OH-terminated amorphous SiO$_{2}$ (4.1 OH nm⁻²), reaction [C4H9O3P]H* + MoCl5 → [C4H9O3P]MoCl4* + HCl at a full inhibitor layer of butylphosphonic acid (bound by BuPO3H2 + OH* → PC4H10O3* + H2O; 3.4 per nm²), supercell area of 1.45 nm² / optB88-vdW//r²SCAN+rVV10 (remark: not checked against measurements; an unconfirmed saddle; one patch of a glass that a learned potential made; the slab has a lower form) / transition-state energy (relative to the separated reactants) -0.21 eV / activation barrier (from the adsorbed state) 0.76 eV
clean Mo(110) surface, reaction MoOCl4 → MoOCl3* + Cl* at a full inhibitor layer of butanethiol (bound by BuSH → C4H9S* + ½ H2; 5.9 per nm²), less one molecule per cell,, supercell area of 1.54 nm² / rev-vdW-DF2//r²SCAN+rVV10 (remark: not checked against measurements; an unconfirmed saddle; the inhibitors move aside, over an unknown barrier) / transition-state energy (relative to the separated reactants) -4.39 eV
bare W(110), reaction [C4H7O]* + MoOCl4 → Cl* + [C4H7O]MoOCl3* at a full inhibitor layer of butanal (bound by butanal → C4H7O* + ½ H2; 4.0 per nm²), 1.48 nm² cell / optB88-vdW//r²SCAN+rVV10 (remark: not checked against measurements; the top may be a constrained point on the way into the layer) / transition-state energy (relative to the separated reactants) -1.03 eV
(0001)-oriented α-Al$_{2}$O$_{3}$ with a hydroxylated surface, 15.3 bridge-bonded OH per nm², reaction O-AlMe2* + O3 → O-AlMe(OOOMe)* (oxidant's insertion; following O-H* + AlMe3 → O-AlMe2* + CH4; the grafted Al is bonded to one O and one OH of the surface), surface supercell of 1.37 nm² / rev-vdW-DF2//r²SCAN+rVV10 (remark: not checked against measurements; a barrierless path may exist; a lower path may exist; a spin crossing wasn't calculated; its electronic state is in doubt; one determinant describes ozone poorly) / transition-state energy (relative to the separated reactants) -1.01 eV / reverse barrier 2.24 eV
amorphous Si$_{3}$N$_{4}$ surface with 4.3 NH$_{2}$ nm⁻² and 4.3 NH nm⁻², reaction [C6H4N3]* + HfCl4 → Cl* + [C6H4N3]HfCl3 at a full inhibitor layer of benzotriazole (bound by benzotriazole + NH2* → C6H4N3* + NH3; 3.4 per nm²), less one molecule per cell,, supercell area of 1.16 nm² / ωB97M-V//r²SCAN+rVV10 (remark: not checked against measurements; an unconfirmed saddle; its edge-sharing tetrahedra may be unusually reactive; one patch of a glass that a learned potential made; the slab has a lower form) / transition-state energy (relative to the separated reactants) -0.85 eV / activation barrier (from the adsorbed state) 0.72 eV
OH-terminated amorphous TiO$_{2}$ (4.1 OH nm⁻²), reaction O-H* + HfCl4 → O-HfCl3* + HCl at a full inhibitor layer of pyridine (bound by pyridine + H* → C5H6N*; 1.4 per nm²), less one molecule per cell,, supercell area of 1.46 nm² / r²SCAN+rVV10 (remark: not checked against measurements; one patch of a glass that a learned potential made) / transition-state energy (relative to the separated reactants) -1.09 eV / activation barrier (from the adsorbed state) 1.31 eV / shift of the transition-state energy by the inhibitor (inhibited less uninhibited surface, each at its best site) 0.38 eV / reaction energy (from the separated reactants to the adsorbed products) -1.26 eV / reaction energy (from the separated reactants to the separated products) -0.86 eV
clean Ru(0001) surface, reaction Ru(EtCp)(NC4H4) → Ru(EtCp)* + NC4H4* (Ru(EtCp)(NC4H4) = (ethylcyclopentadienyl)(pyrrolyl)ruthenium) at a full inhibitor layer of butanethiol (bound by BuSH → C4H9S* + ½ H2; 5.7 per nm²), less one molecule per cell,, supercell area of 1.57 nm² / optB88-vdW//r²SCAN+rVV10 (remark: not checked against measurements; an unconfirmed saddle; the inhibitors move aside, over an unknown barrier; the top may be a constrained point on the way into the layer) / transition-state energy (relative to the separated reactants) 1.80 eV / activation barrier (from the adsorbed state) 2.68 eV / shift of the transition-state energy by the inhibitor (inhibited less uninhibited surface, each at its best site) 4.95 eV
OH-terminated amorphous HfO$_{2}$ (6.7 OH nm⁻²), reaction Ta(NMe2)5 → Ta(NMe2)4* + NMe2* (with one of the surface's OH pulled off it and onto the Ta, so that the unit has no bond to the surface; Ta(NMe2)5 = pentakis(dimethylamido)tantalum), supercell area of 1.19 nm² / optB88-vdW//r²SCAN+rVV10 (remark: r2SCAN+rVV10 missed its lab check on barriers; one patch of a glass that a learned potential made) / transition-state energy (relative to the separated reactants) -0.36 eV
hydroxylated ZrO$_{2}$($\bar{1}$11) in the monoclinic phase, with 4.5 bridging OH/nm², reaction MoCl5 → MoCl4* + Cl* at a full inhibitor layer of acetic acid (bound by AcOH + OH* → C2H3O2* + H2O; 4.5 per nm²), supercell area of 1.33 nm² / rev-vdW-DF2//r²SCAN+rVV10 (remark: not checked against measurements; a higher saddle may lie on the way; an unconfirmed saddle; other bonds change too) / transition-state energy (relative to the separated reactants) 0.44 eV / activation barrier (from the adsorbed state) 1.05 eV / shift of the transition-state energy by the inhibitor (inhibited less uninhibited surface, each at its best site) 2.92 eV
OH-terminated amorphous Ta$_{2}$O$_{5}$ (4.7 OH nm⁻²), reaction [C6H5N]H* + Hf(NMe2)4 → [C6H5N]Hf(NMe2)3* + HNMe2 (Hf(NMe2)4 = tetrakis(dimethylamido)hafnium) at a full inhibitor layer of aniline (bound by aniline + OH* → C6H6N* + H2O; 3.9 per nm²), supercell area of 1.27 nm² / rev-vdW-DF2//r²SCAN+rVV10 (remark: not checked against measurements; from a constrained structure, not a true saddle; one patch of a glass that a learned potential made; the slab has a lower form) / transition-state energy (relative to the separated reactants) 0.92 eV / activation barrier (from the adsorbed state) 1.59 eV
clean Cu(111) surface, reaction Ru(EtCp)2 → Ru(EtCp)* + EtCp* (Ru(EtCp)2 = bis(ethylcyclopentadienyl)ruthenium) at a full inhibitor layer of 1-octanethiol (bound by OctSH → C8H17S* + ½ H2; 6.1 per nm²), less one molecule per cell,, supercell area of 1.48 nm² / r²SCAN+rVV10 (remark: not checked against measurements; from a constrained structure, not a true saddle; the inhibitors move aside, over an unknown barrier) / transition-state energy (relative to the separated reactants) 5.66 eV / activation barrier (from the adsorbed state) 6.30 eV / shift of the transition-state energy by the inhibitor (inhibited less uninhibited surface, each at its best site) 5.79 eV
bare C54-TiSi$_{2}$(001) slab, reaction Ru(cymene)(chd) → Ru(cymene)* + chd* (with further changes of bonds; Ru(cymene)(chd) = (1,3-cyclohexadiene)(p-cymene)ruthenium), supercell area of 1.57 nm² / r²SCAN+rVV10 (remark: this method missed its lab check on barriers; a higher saddle may lie on the way; the slab has a lower form) / transition-state energy (relative to the separated reactants) -2.31 eV
a-SiN:H with 20 at.% H (Si$_{44}$N$_{62}$H$_{26}$ model), reaction Si-N + HF → Si-F + H-N of one molecule with one Si-N bond, one 1.78 Å bond, chosen for its low-lying saddle point, between the attacked Si (bonded to 4 N) and the leaving N (bonded to 1 H and 2 Si, at 112° and 133° to the bond) / r²SCAN+rVV10 (remark: barely checked against measurements; the glass is a bond-switching model; probably about 0.2 eV too low, to judge by coupled cluster on molecules; the highest of 2 saddles; the attacked bond doesn't fully break; a higher saddle may lie on the way) / transition-state energy (relative to the free gas and the empty glass) -0.36 eV / activation barrier (from the molecule's lowest state beside the bond) 0.25 eV
silicon-rich amorphous SiN:H containing 13 at.% hydrogen (modeled as Si$_{52}$N$_{56}$H$_{16}$), reaction Si-H + HF → Si-F + H2 of one molecule with one Si-H bond, at one 1.48 Å bond picked as typical, with the attacked Si bonded to 1 H, 2 N and 1 Si, and the leaving H to 1 Si / PBE0-D3(BJ) on r²SCAN+rVV10 geometries (remark: barely checked against measurements; the glass is a bond-switching model; probably about 0.2 eV too low, to judge by coupled cluster on molecules) / transition-state energy (relative to the free gas and the empty glass) 1.40 eV / activation barrier (from the molecule's lowest state beside the bond) 2.09 eV
clean TiN(100) surface, reaction Mo(PhEt)2 → Mo(PhEt)* + PhEt* (Mo(PhEt)2 = bis(ethylbenzene)molybdenum) at a full inhibitor layer of bis(dimethylamino)dimethylsilane (bound by SiMe2(NMe2)2 → SiC4H12N* + C2H6N*; 1.1 per nm²), supercell area of 1.78 nm² / r²SCAN+rVV10 (remark: not checked against measurements; a structure isn't fully relaxed; from a constrained structure, not a true saddle) / transition-state energy (relative to the separated reactants) 3.73 eV / shift of the transition-state energy by the inhibitor (inhibited less uninhibited surface, each at its best site) 3.75 eV
amorphous SiO2 with one OH group to six Si (modelled as Si36O75H6), reaction Si-O + NH3 → Si-NH2 + H-O of one molecule with one Si-O bond, mean over 3 typical bonds / r²SCAN+rVV10 (remark: barely checked against measurements; the glass is a bond-switching model; probably about 0.2 eV too low, to judge by coupled cluster on molecules) / transition-state energy (relative to the free gas and the empty glass) 1.60 eV / activation barrier (from the molecule's lowest state beside the bond) 1.94 eV
clean Pt(111) surface, reaction Mo(PhEt)2 → Mo(PhEt)* + PhEt* (Mo(PhEt)2 = bis(ethylbenzene)molybdenum), supercell area of 1.07 nm² / optB88-vdW//r²SCAN+rVV10 (remark: r2SCAN+rVV10 missed its lab check on barriers; a structure isn't fully relaxed; from a constrained structure, not a true saddle; its electronic state is in doubt) / transition-state energy (relative to the separated reactants) -2.62 eV
native cobalt oxide, modelled as wurtzite CoO(0001) with 5.7 bridging OH/nm², reaction O-H* + Mo(NMe2)4 → O-Mo(NMe2)3* + HNMe2 (Mo(NMe2)4 = tetrakis(dimethylamido)molybdenum), supercell area of 1.40 nm² / r²SCAN+rVV10 (remark: this method missed its lab check on barriers; a spin crossing wasn't calculated) / transition-state energy (relative to the separated reactants) -1.68 eV
Si$_{36}$N$_{22}$C$_{28}$H$_{54}$ model of a-SiCN:H at 39 at% H, reaction Si-CH3 + HF → Si-F + CH4 of one molecule with one Si-CH3 bond, scission of one 1.87 Å bond chosen for its low-lying transition state, with 2 N and 2 C around the attacked silicon and 3 H and 1 Si around the leaving carbon, whose other bonds lie 110°, 111° and 113° from it / rev-vdW-DF2 on r²SCAN+rVV10 geometries (remark: barely checked against measurements; the glass is a bond-switching model; other bonds change too; probably about 0.2 eV too low, to judge by coupled cluster on molecules) / transition-state energy (relative to the free gas and the empty glass) 1.01 eV / activation barrier (from the molecule's lowest state beside the bond) 1.70 eV
(0001) facet of hexagonal La$_{2}$O$_{3}$ bearing 10.0 hydroxyl (OH) groups per square nanometer, reaction HfCl4 → HfCl3* + Cl*, supercell area of 1.20 nm² / ωB97M-V//r²SCAN+rVV10 (remark: r2SCAN+rVV10 missed its lab check on barriers; other bonds change too; the slab has a lower form; the surface has many forms, and lower ones may exist) / transition-state energy (relative to the separated reactants) -3.27 eV
a-SiOₓ (x = 1.5, Si$_{44}$O$_{66}$ model), reaction Si-Si + NH3 → Si-NH2 + H-Si of one molecule with one Si-Si bond, one typical bond, r = 2.33 Å, attacked Si with CN_O = 3 and CN_Si = 1, leaving Si with CN_O = 1 and CN_Si = 3, leaving-atom angles to the bond 104°/108°/114° / PBE0-D3(BJ) on r²SCAN+rVV10 geometries (remark: barely checked against measurements; the glass is a bond-switching model; other bonds change too; probably about 0.2 eV too low, to judge by coupled cluster on molecules; the highest of 2 saddles) / transition-state energy (relative to the free gas and the empty glass) 2.58 eV